DFT results

| Compound | Symmetry | System | Method | Remark | Surface energy σ [J/m2] |
|---|---|---|---|---|---|
| Ru3PtGa4 (10-10) surface | R-3m | film 4.9 angstroms in thickness | r2SCAN+D3(BJ) | doubtful: it includes the strain energy of another functional's geometry | 2.46 |